Crystal & Space group & Case & Theory & Volume per atom [Å³ per atom] \\
\hline
CuPN2 & I-42d & +0.8% biaxial strain in the (100) plane & PBEsol & 10 \\
monoclinic Ba2HfSe4 & No. 11 & - & MACE-MPA-0 (machine-learned potential) & 35 \\